Simulation summary

1. Pd1 Te4 Y5 (space group I4/m): r2SCAN+rVV10 free-carrier plasma frequency 1.88 eV, v_F,rms 2.53 ×10⁵ m/s, bulk resistivity × electron mean free path 38.8 ×10⁻¹⁶ Ω m², minimum plasma energy ħω_p 1.59 eV, maximum Drude plasma frequency 2.01 eV, product of resistivity and electron mean free path along the most favourable axis 35.1 ×10⁻¹⁶ Ω m²
2. B2 Ba1 La1 O6 (space group R-3): r²SCAN free-carrier plasma frequency 0.90 eV, v_F,rms 0.85 ×10⁵ m/s, bulk resistivity × electron mean free path 57.0 ×10⁻¹⁶ Ω m², minimum plasma energy ħω_p 0.64 eV, maximum Drude plasma frequency 1.00 eV, product of resistivity and electron mean free path along the most favourable axis 47.5 ×10⁻¹⁶ Ω m²
3. MgCu2Zn (space group P4/mmm): r²SCAN free-carrier plasma frequency 8.66 eV, v_F,rms 12.7 ×10⁵ m/s, bulk resistivity × electron mean free path 8.44 ×10⁻¹⁶ Ω m², minimum plasma energy ħω_p 8.48 eV, maximum Drude plasma frequency 8.75 eV, product of resistivity and electron mean free path along the most favourable axis 8.27 ×10⁻¹⁶ Ω m²
4. Ag1 Au4 Mg2 Pd1 (space group P4/mmm): r²SCAN free-carrier plasma frequency 7.06 eV, v_F,rms 10.5 ×10⁵ m/s, bulk resistivity × electron mean free path 10.8 ×10⁻¹⁶ Ω m², minimum plasma energy ħω_p 6.99 eV, maximum Drude plasma frequency 7.09 eV, product of resistivity and electron mean free path along the most favourable axis 10.6 ×10⁻¹⁶ Ω m²
5. Ag2 Ca3 Ga4 (space group C2/m): r²SCAN free-carrier plasma frequency 3.72 eV, v_F,rms 5.47 ×10⁵ m/s, bulk resistivity × electron mean free path 21.1 ×10⁻¹⁶ Ω m², minimum plasma energy ħω_p 2.78 eV, maximum Drude plasma frequency 4.32 eV, product of resistivity and electron mean free path along the most favourable axis 15.4 ×10⁻¹⁶ Ω m²
6. C2 Ir1 U2 (space group I4/mmm): r²SCAN free-carrier plasma frequency 2.82 eV, v_F,rms 2.66 ×10⁵ m/s, bulk resistivity × electron mean free path 20.4 ×10⁻¹⁶ Ω m², minimum plasma energy ħω_p 1.70 eV, maximum Drude plasma frequency 3.24 eV, product of resistivity and electron mean free path along the most favourable axis 17.2 ×10⁻¹⁶ Ω m²
7. Au1 N1 Sc2 Zr1 (space group P4/mmm): r²SCAN free-carrier plasma frequency 2.86 eV, v_F,rms 2.89 ×10⁵ m/s, bulk resistivity × electron mean free path 20.5 ×10⁻¹⁶ Ω m², minimum plasma energy ħω_p 2.79 eV, maximum Drude plasma frequency 3.01 eV, product of resistivity and electron mean free path along the most favourable axis 20.3 ×10⁻¹⁶ Ω m²
8. Al1 Mn3 Ti4 (space group P4/mmm): r²SCAN free-carrier plasma frequency 3.18 eV, v_F,rms 3.36 ×10⁵ m/s, bulk resistivity × electron mean free path 17.8 ×10⁻¹⁶ Ω m², minimum plasma energy ħω_p 2.23 eV, maximum Drude plasma frequency 3.56 eV, product of resistivity and electron mean free path along the most favourable axis 13.8 ×10⁻¹⁶ Ω m²
9. InIrO4 (space group I41md): r²SCAN free-carrier plasma frequency 0.39 eV, v_F,rms 1.42 ×10⁵ m/s, bulk resistivity × electron mean free path 509 ×10⁻¹⁶ Ω m², minimum plasma energy ħω_p 0.22 eV, maximum Drude plasma frequency 0.44 eV, product of resistivity and electron mean free path along the most favourable axis 401 ×10⁻¹⁶ Ω m²
10. Ni6 Pt2 V1 (space group C2/m): r²SCAN free-carrier plasma frequency 3.73 eV, v_F,rms 2.66 ×10⁵ m/s, bulk resistivity × electron mean free path 10.9 ×10⁻¹⁶ Ω m², minimum plasma energy ħω_p 3.32 eV, maximum Drude plasma frequency 4.03 eV, product of resistivity and electron mean free path along the most favourable axis 9.63 ×10⁻¹⁶ Ω m²
11. As3 La2 Mg1 Rh4 (space group P-4m2): r²SCAN free-carrier plasma frequency 2.90 eV, v_F,rms 3.76 ×10⁵ m/s, bulk resistivity × electron mean free path 23.6 ×10⁻¹⁶ Ω m², minimum plasma energy ħω_p 2.42 eV, maximum Drude plasma frequency 3.12 eV, product of resistivity and electron mean free path along the most favourable axis 20.9 ×10⁻¹⁶ Ω m²
12. Sr3Mg4Ag4 (space group Immm): r²SCAN free-carrier plasma frequency 4.01 eV, v_F,rms 5.83 ×10⁵ m/s, bulk resistivity × electron mean free path 19.1 ×10⁻¹⁶ Ω m², minimum plasma energy ħω_p 3.63 eV, maximum Drude plasma frequency 4.37 eV, product of resistivity and electron mean free path along the most favourable axis 17.0 ×10⁻¹⁶ Ω m²
13. FeCo5Pt12 (space group Cmmm): r²SCAN free-carrier plasma frequency 5.91 eV, v_F,rms 5.98 ×10⁵ m/s, bulk resistivity × electron mean free path 10.4 ×10⁻¹⁶ Ω m², minimum plasma energy ħω_p 5.00 eV, maximum Drude plasma frequency 6.41 eV, product of resistivity and electron mean free path along the most favourable axis 8.32 ×10⁻¹⁶ Ω m²
14. Ba2 Ga3 Rh2 (space group C2/m): r²SCAN free-carrier plasma frequency 3.21 eV, v_F,rms 4.40 ×10⁵ m/s, bulk resistivity × electron mean free path 22.7 ×10⁻¹⁶ Ω m², minimum plasma energy ħω_p 2.71 eV, maximum Drude plasma frequency 3.83 eV, product of resistivity and electron mean free path along the most favourable axis 17.2 ×10⁻¹⁶ Ω m²
15. Ga1 Ni2 Zn2 (space group C2/m): r²SCAN free-carrier plasma frequency 6.25 eV, v_F,rms 8.04 ×10⁵ m/s, bulk resistivity × electron mean free path 10.4 ×10⁻¹⁶ Ω m², minimum plasma energy ħω_p 4.59 eV, maximum Drude plasma frequency 7.42 eV, product of resistivity and electron mean free path along the most favourable axis 7.55 ×10⁻¹⁶ Ω m²
16. Ce2 Cr1 Se6 Tl3 (space group C2/m): r2SCAN+rVV10 free-carrier plasma frequency 0.78 eV, v_F,rms 1.14 ×10⁵ m/s, bulk resistivity × electron mean free path 156 ×10⁻¹⁶ Ω m², minimum plasma energy ħω_p 0.26 eV, maximum Drude plasma frequency 1.29 eV, product of resistivity and electron mean free path along the most favourable axis 64.6 ×10⁻¹⁶ Ω m²